Calculated properties

| compound | case | method | remark | result |
|---|---|---|---|---|
| bond scission in Rh(CH2CHCH2)3* to give Rh(CH2CHCH2)2* and CH2CHCH2* on Rh(111) with a pre-existing CO adlayer of density 7.6 nm⁻² | 1.57 nm² cell | rev-vdW-DF2 | this method missed its lab check on clean surfaces' barriers; the path may rise further; any barrier to entering the layer is left out; only an estimate, as no saddle converged | energy of the transition state relative to the gas-phase reactant -1.64 eV |
| the reaction WOCl4* → WOCl3* + Cl* on Si-terminated tetragonal WSi2(112) precovered with 7.2 H per nm² | 1.24 nm² cell | optB88-vdW//rev-vdW-DF2 | the same calculation in rev-vdW-DF2 missed its lab check on clean surfaces' barriers; the layer rearranges into a higher form than its reference, and a lower one may exist; any barrier to entering the layer is left out; DFT didn't follow the whole path | energy of the transition state relative to the gas-phase reactant -0.86 eV |
| reaction Ni(acac)2* → Ni(acac)* + acac* on Ni/Si-terminated NiSi(111) precovered with 2.6 N(CH3)2 per nm² | 1.54 nm² cell, acac: acetylacetonate | RPBE//rev-vdW-DF2 | the layer rearranges into a higher form than its reference, and a lower one may exist; a lower path may have been missed; any barrier to entering the layer is left out; DFT didn't follow the whole path; the top lies below the separated reactants or products | energy of the transition state relative to the gas-phase reactant 2.07 eV |
| MoCl4* dissociation into MoCl3* and Cl* on the Si-terminated (112) surface of tetragonal MoSi2 with 5.6 preadsorbed I atoms per nm² | 1.24 nm² cell | r2SCAN+rVV10//rev-vdW-DF2 | the same calculation in rev-vdW-DF2 missed its lab check on clean surfaces' barriers; the barrier may be too high, as the path starts above the reactants' lowest state; the saddle has no imaginary mode on a rigid slab; the surface itself rearranges; the layer rearranges into a higher form than its reference, and a lower one may exist; the search may have missed a lower arrangement of the layer | energy of the transition state relative to the gas-phase reactant 0.14 eV; energy of the transition state less that on the clean surface, both relative to the gas 2.83 eV |
| CH3OH* → CH3O* + H* on Mo(321) precovered with 2.7 CH2CHCH2/nm² | 1.11 nm² cell | r2SCAN+rVV10//rev-vdW-DF2 | the same calculation in rev-vdW-DF2 missed its lab check on clean surfaces' barriers; any barrier to entering the layer is left out | energy of the transition state relative to the gas-phase reactant -0.63 eV |
| reaction Si2H6* → SiH3SiH2* + H* on Ni-terminated δ-Ni2Si(100) (axes b < a < c) precovered with 5.7 CO per nm² | 1.05 nm² cell | rev-vdW-DF2 | this method missed its lab check on clean surfaces' barriers | energy of the transition state relative to the gas-phase reactant -1.37 eV; energy of the transition state less that on the clean surface, both relative to the gas 1.61 eV |
| the reaction HCOOH* → COOH* + H* on Ru(10-15) precovered with 8.9 O per nm² | 1.35 nm² cell | RPBE//rev-vdW-DF2 | the layer rearranges into a higher form than its reference, and a lower one may exist; the search may have missed a lower arrangement of the layer; any barrier to entering the layer is left out | energy of the transition state relative to the gas-phase reactant 0.81 eV |
| reaction TiCpCl3* → TiCl3* + (Cp)* on Al-terminated γ-TiAl(110) precovered with 7.3 Cl per nm² | 1.37 nm² cell | RPBE//rev-vdW-DF2 | the surface itself rearranges; the program warned about an electronic state; counts from the reactant's rearranged layer; the search may have missed a lower arrangement of the layer; may include a further rebuilding of the surface; the layer is metastable; a lower path may have been missed; only an estimate, as no saddle converged | energy of the transition state relative to the gas-phase reactant 3.11 eV |
| formation of SiH2Cl* and Cl* from SiH2Cl2* on the Co/Si-terminated CoSi(100) slab with CH2CHCH2 preadsorbed at a surface density of 3.4 nm⁻² | 1.17 nm² cell | r2SCAN+rVV10//rev-vdW-DF2 | the same calculation in rev-vdW-DF2 missed its lab check on clean surfaces' barriers; the saddle has no imaginary mode on a rigid slab; the layer rearranges into a higher form than its reference, and a lower one may exist; the slab's lower magnetic state isn't used | energy of the transition state relative to the gas-phase reactant -0.88 eV; energy of the transition state less that on the clean surface, both relative to the gas 0.54 eV |
| reaction AlH3(N(CH3)3)* → AlH2(N(CH3)3)* + H* on Al-terminated θ-CuAl2(001) precovered with 2.2 Me-amd per nm² | 1.83 nm² cell, Me-amd: N,N'-dimethylacetamidinate | RPBE//rev-vdW-DF2 | the layer has a lower arrangement that the search missed; the layer rearranges into a higher form than its reference, and a lower one may exist | energy of the transition state relative to the gas-phase reactant 1.16 eV |
| reaction SiH2I2* → SiH2I* + I* on Ru/Si-terminated CsCl-type RuSi(110) precovered with 7.2 Cl per nm² | 0.97 nm² cell | RPBE//rev-vdW-DF2 | the surface itself rearranges; any barrier to entering the layer is left out; only an estimate, as no saddle converged | energy of the transition state relative to the gas-phase reactant 1.57 eV |
| reaction Ir(EtCp)(CO)2* → Ir(cyclo[C(CHCH3)CHCHCHCH])(CO)2* + H* on Ir(111) precovered with 5.6 NH per nm² | 1.61 nm² cell | RPBE//rev-vdW-DF2 | the layer has a lower arrangement that the search missed; the layer rearranges into a higher form than its reference, and a lower one may exist; the search may have missed a lower arrangement of the layer | energy of the transition state relative to the gas-phase reactant 0.99 eV; energy of the transition state less that on the clean surface, both relative to the gas 1.46 eV |